B2Be2CaFKO6 in P-31c; DFT (r2SCAN); specific heat c_v at 298 K 0.861 kJ/(kg K)
Cd2ZnSe2S in Cmc21; r²SCAN+rVV10 and r²SCAN; maximum longitudinal piezoelectric stress coefficient 0.40 C/m²; longitudinal piezoelectric d constant maximised over direction 7.1 pC/N; highest piezoelectric d constant for shear deformation 10.3 pC/N; magnitude of the piezoelectric charge constant under hydrostatic pressure 0.1 pC/N; maximum g_33 over all directions 78.1 mV m/N; highest thickness coupling coefficient k_t² 1.8 %